Computed values

Within PBEsol, a (110)-oriented HZO surface (I4_1/a) (5.4 Å thin film) is found to have a conduction band minimum below the vacuum level of 2.4 eV. Within PBEsol, the neutral point defect Cs_Rb in CsRb3H4 (Pm-3m) (32 atoms per supercell) is found to have a mean radial displacement of the defect's first coordination shell (positive outward) of 0.079 Å and a maximum host-atom displacement Δr_max of 0.080 Å. Within HSE06@PBE, a (110)-oriented Ge2N2O surface (Cmc2_1) (4.9 Å thin film) is found to have a calculated bandgap of 3.2 eV. LaYNb2O8 (C2) was studied in PBE0@PBE, where its calculated largest gap near E_F equals 6.250 eV and its calculated HOMO-LUMO gap equals 6.250 eV.